First-principles data

r²SCAN+rVV10 gives antipolar Pbca Hf0.5Zr0.5O2 co-doped with 6.25% Sc on the cation sublattice and 3.12% H on the anion sublattice (fully relaxed, single Hf15Zr15Sc2O62H2 SQS) a mean Bader charge of Sc of 2.11 e, a mean Bader charge of Hf of 2.73 e, a mean Bader charge of Zr of 2.68 e, a mean Bader charge of O of -1.35 e and a mean Bader charge of H of -0.65 e.